Calculations on orthorhombic Li₂Ga (Cmcm, #63) with DFT-r2SCAN yield a stiffness coefficient c11 of 84.5 GPa, a stiffness coefficient c12 of 17.2 GPa, a stiffness coefficient c13 of -12.1 GPa, a stiffness coefficient c22 of 57.0 GPa, a stiffness coefficient c23 of 23.0 GPa and a stiffness coefficient c33 of 126 GPa. With r2SCAN+U, we obtain for triclinic SrIn₂CrF₈ (P1̄, #2) a per-atom electron population of the occupied In(5s) states of 0.8, an In 5s-band center vs. VBM (occupied states) of -4.45 eV, a per-atom electron population of the occupied In(5p) states of 0.8, an In 5p-band center vs. VBM (occupied states) of -3.94 eV, a per-atom electron population of the occupied Cr(3d) states of 4.3 and a Cr 3d-band center vs. VBM (occupied states) of -1.20 eV. Calculations on monoclinic KZnMnBr₅ (C2/c, #15) with r2SCAN+U+rVV10 yield a me* of 0.40 m_0. With DFT-r2SCAN, we obtain for monoclinic Cu₂Zn₆Al (C2/m, #12) a product of resistivity and electron mean free path along the least favourable axis of 10.6 ×10⁻¹⁶ Ω m².